Simulation summary

compound & system & theory & remark & E_seg at the most stable site (reference: most stable site in bulk Ru, negative = bound) [eV] \\
\hline
Mo at the interface of a Σ7 (0001) twist bicrystal of hcp Ru & 0.75 at/nm² of solute & RPBE & the same calculation in r2SCAN missed its lab check & -0.12 \\